Formula; Symmetry; Case; Theory; Remark; Result
ZrTi4N5 (001) surface; I4/m; 4.3 Å film; DFT (PBEsol); -; "mean distance to the nearest neighbour 2.071 Å; distance between the film's outermost nuclei 2.254 Å; shortest distance between two atoms 2.053 Å"
permingeatite (Cu3SbSe4); -; (100) slab, 14.1 Å film; r2SCAN meta-GGA; doubtful: the cell's symmetry or starting geometry may have kept it from a lower structure; "mean distance to the nearest neighbour 2.385 Å; distance between the film's outermost nuclei 13.58 Å; shortest distance between two atoms 2.284 Å"
ScGe2SbS5; P3m1; sheet, 2 layers; rVV10; -; "mean distance to the nearest neighbour 2.674 Å; height between the outermost atoms 28.16 Å; mean spacing of the layers 15.53 Å"
Ga5P4Sb; I-4m2; (100) surface, 5.9 Å film; DFT (PBEsol); -; "mean distance to the nearest neighbour 2.375 Å; distance between the film's outermost nuclei 4.885 Å; shortest distance between two atoms 2.320 Å"
Rh; Fm-3m; (110) surface, 13.4 Å film; DFT (PBEsol); -; "mean distance to the nearest neighbour 2.612 Å; distance between the film's outermost nuclei 11.80 Å; shortest distance between two atoms 2.571 Å"
MnOF; Pnma; isolated sheet, 1 layer; rev-vdW-DF2; -; "mean distance to the nearest neighbour 1.897 Å; height between the outermost atoms 4.301 Å; lattice constant a 3.178 Å; lattice constant b 3.735 Å"
hexagonal WC (11-20) surface; -; 10.2 Å film; DFT (PBE); -; "mean distance to the nearest neighbour 2.149 Å; distance between the film's outermost nuclei 8.565 Å; shortest distance between two atoms 2.045 Å"
zinc-blende BP; F-43m; (110) surface, 4.8 Å film; DFT (PBEsol); -; "mean distance to the nearest neighbour 1.922 Å; distance between the film's outermost nuclei 3.530 Å; shortest distance between two atoms 1.914 Å"